When GaCdPdBa (R3m, rhombohedral) is calculated with r²SCAN, the density of states N(E) averaged over approximately EF ± 0.2 eV is 0.574 states/eV per atom and the mean Fermi velocity ⟨vF⟩ is 5.079 10⁵ m/s.
We ran GGA-PBEsol on Ir₃Cu (Cmmm, orthorhombic) (+1.2% uniaxial strain along [100]) and found that its longest Cu–neighbour distance in the first coordination sphere is 2.689 angstrom and its ⟨ε⊥⟩ is -0.375 %.
When AlAcK₂Se₄ (P2/m, monoclinic) is calculated with r²SCAN (remark: doubtful), the one-third of the trace of the high-frequency dielectric tensor is 5.251 and the static refractive index n(0) averaged over directions is 2.292.
We ran MS2 on AlGaAsSb (P3m1, trigonal) (at 4 GPa) and found that its atomic volume is 24.3 Å³/atom.